DFT results

GaTe (R3̄m), CB electrons / r2SCAN + spin-orbit coupling (remark: The undoped crystal's own electrons and holes change the coefficient by 10 μV/K or more up to 10¹⁸ per cm³ at 600 K and up to 10¹⁹ at 900 K, and the second set's often at heavier doping and lower temperature too. Those values hang on the gap, and on giving electrons and holes the same relaxation time. r2SCAN usually makes a gap too narrow. HSE06 gives these bands a gap of 0.70 eV) / Seebeck coefficient at 300 K and a carrier concentration of 1e+18 cm⁻³ -421 μV K⁻¹ / Seebeck coefficient at 300 K and a carrier concentration of 1e+19 cm⁻³ -229 μV K⁻¹ / Seebeck coefficient at 300 K and a carrier concentration of 1e+20 cm⁻³ -78 μV K⁻¹
ErO₂H₂Cl (P2₁/m), p-type conduction / r2SCAN + spin-orbit coupling / Seebeck coefficient at 300 K and a carrier concentration of 1e+18 cm⁻³ 576 μV K⁻¹ / Seebeck coefficient at 300 K and a carrier concentration of 1e+19 cm⁻³ 379 μV K⁻¹ / Seebeck coefficient at 300 K and a carrier concentration of 1e+20 cm⁻³ 195 μV K⁻¹ / Seebeck coefficient at 300 K and a carrier concentration of 1e+21 cm⁻³ 68 μV K⁻¹
Zn₂MgTeO₆ (C2/c), p-type conduction / r2SCAN + spin-orbit coupling / Seebeck coefficient at 300 K and a carrier concentration of 1e+18 cm⁻³ 776 μV K⁻¹ / Seebeck coefficient at 300 K and a carrier concentration of 1e+19 cm⁻³ 578 μV K⁻¹ / Seebeck coefficient at 300 K and a carrier concentration of 1e+20 cm⁻³ 380 μV K⁻¹ / Seebeck coefficient at 300 K and a carrier concentration of 1e+21 cm⁻³ 183 μV K⁻¹
PbFCl-type PrOCl, CB electrons / HSE / Seebeck coefficient at 300 K and a carrier concentration of 1e+18 cm⁻³ -407 μV K⁻¹ / Seebeck coefficient at 300 K and a carrier concentration of 1e+19 cm⁻³ -216 μV K⁻¹ / Seebeck coefficient at 300 K and a carrier concentration of 1e+20 cm⁻³ -70 μV K⁻¹
AgYP₂S₆ (P3̄1c), p-type conduction / HSE06 + spin-orbit coupling / Seebeck coefficient at 300 K and a carrier concentration of 1e+18 cm⁻³ 708 μV K⁻¹ / Seebeck coefficient at 300 K and a carrier concentration of 1e+19 cm⁻³ 509 μV K⁻¹ / Seebeck coefficient at 300 K and a carrier concentration of 1e+20 cm⁻³ 312 μV K⁻¹ / Seebeck coefficient at 300 K and a carrier concentration of 1e+21 cm⁻³ 120 μV K⁻¹
Zn(N3)2 (P21/c), holes / r2SCAN + spin-orbit coupling / Seebeck coefficient at 300 K and a carrier concentration of 1e+18 cm⁻³ 695 μV K⁻¹ / Seebeck coefficient at 300 K and a carrier concentration of 1e+19 cm⁻³ 497 μV K⁻¹ / Seebeck coefficient at 300 K and a carrier concentration of 1e+20 cm⁻³ 298 μV K⁻¹ / Seebeck coefficient at 300 K and a carrier concentration of 1e+21 cm⁻³ 100 μV K⁻¹
CdZnSeS (R3m), holes / HSE06 + spin-orbit coupling / Seebeck coefficient at 300 K and a carrier concentration of 1e+18 cm⁻³ 434 μV K⁻¹ / Seebeck coefficient at 300 K and a carrier concentration of 1e+19 cm⁻³ 244 μV K⁻¹ / Seebeck coefficient at 300 K and a carrier concentration of 1e+20 cm⁻³ 104 μV K⁻¹ / Seebeck coefficient at 300 K and a carrier concentration of 1e+21 cm⁻³ 42 μV K⁻¹
Ca2WO5 (P21/c), holes / r2SCAN + spin-orbit coupling (remark: The holes are so heavy that they may hop rather than move in bands, which the calculation assumes) / Seebeck coefficient at 300 K and a carrier concentration of 1e+18 cm⁻³ 710 μV K⁻¹ / Seebeck coefficient at 300 K and a carrier concentration of 1e+19 cm⁻³ 512 μV K⁻¹ / Seebeck coefficient at 300 K and a carrier concentration of 1e+20 cm⁻³ 319 μV K⁻¹ / Seebeck coefficient at 300 K and a carrier concentration of 1e+21 cm⁻³ 146 μV K⁻¹